AlB2-type HfB$_{2}$, at 16 GPa by DFT-PBEsol => a 3.076 Å, c 3.382 Å, density 11.99 g cm⁻³, mean nearest-neighbour distance 2.001 Å, distance from hafnium to the closest atom in its first coordination shell 2.452 Å, longest Hf–X distance (X = first-shell neighbor) 2.452 Å; vs lab value: HfB2 (AlB2 type, P6/mmm) at ambient pressure: density = 11.2 g/cm³ (X-ray density); HfB2 (C32, P6/mmm) at ambient pressure: a = 3.142, c = 3.474 Å (Hf-rich)
ordered In$_{0.25}$Ga$_{0.75}$N (space group Pm, #6), +2% uniaxial strain along [010] by DFT-PBE => a 5.366 Å, lattice constant b 3.367 Å, c 5.717 Å, density 6.110 g cm⁻³, mean nearest-neighbour distance 1.988 Å, distance from gallium to the closest atom in its first coordination shell 1.928 Å
Ti$_{5}$CN$_{4}$ (space group R-3m, #166) by DFT-PBEsol => a 2.986 Å, c 36.62 Å, density 5.417 g cm⁻³, mean nearest-neighbour distance 2.106 Å, distance from carbon to the closest atom in its first coordination shell 2.112 Å, longest C–X distance (X = first-shell neighbor) 2.112 Å
CuGaSiO4 (space group #24), pressurized to 3 GPa by DFT-r2SCAN => a 6.889 Å, lattice constant b 6.768 Å, c 6.638 Å, density 4.836 g cm⁻³, mean nearest-neighbour distance 1.711 Å, average distance from the Ga site to its 4 nearest neighbors 1.853 Å
Ga3Al2Sb5 (space group R3m), +4.5% biaxial strain in the (0001) plane by DFT-PBE => a 4.599 Å, c 52.76 Å, density 4.495 g cm⁻³, mean nearest-neighbour distance 2.703 Å, distance from aluminum to the closest atom in its first coordination shell 2.700 Å, longest Al–X distance (X = first-shell neighbor) 2.778 Å
TiCr$_{3}$Al$_{2}$C$_{2}$ (space group P3m1, #156) by DFT-PBEsol => a 2.865 Å, c 12.82 Å, density 5.135 g cm⁻³, mean nearest-neighbour distance 2.136 Å, distance from aluminum to the closest atom in its first coordination shell 2.635 Å, longest Al–X distance (X = first-shell neighbor) 2.865 Å
SrPbZrTiO6 (space group Pmm2), +3% uniaxial strain along [001] by DFT-PBE => a 5.642 Å, lattice constant b 5.665 Å, c 4.417 Å, density 6.233 g cm⁻³, mean nearest-neighbour distance 2.058 Å, distance from zirconium to the closest atom in its first coordination shell 1.994 Å
EuY$_{4}$Ge$_{2}$Si$_{2}$ (space group Cmce, #64) by PBE+U => a 15.00 Å, lattice constant b 7.729 Å, c 7.675 Å